First-principles data

We ran optPBE-vdW on a substitutional Ga impurity at the Al site (GaAl) in Heusler NbCo2Al (Fm-3m) (1 in 8) (remark: doubtful: it includes the strain energy of another functional's geometry) and found that its substitution energy is 0.48 eV.
We ran LDA on a (100)-oriented surface of CrAsTe (Pca2_1) (6.3 Å film) and found that its ionization potential is 5.10 eV.
We ran B3PW91 on ordered RbMg0.5Zn0.5AuTe2 (C222) (remark: doubtful: it includes the strain energy of another functional's geometry) and found that its energy of mixing from RbMgAuTe2 and RbZnAuTe2 in the Cmme structure is -0.020 meV/atom.
We ran r²SCAN on BaAu2Ga2 (I4/mmm) and found that its volume is 23.2 Å³ per atom.